{"formula": "willemite-II Si3N4", "sg": "I-43d", "xc": "PET-OMAD-S+D3(BJ) (machine-learned potential)", "E − E(P63/m) [meV/atom]": 62.84}
{"formula": "CaMnSiO5", "sg": "C2/c", "xc": "PBE+U", "formation energy [eV per atom]": -2.82}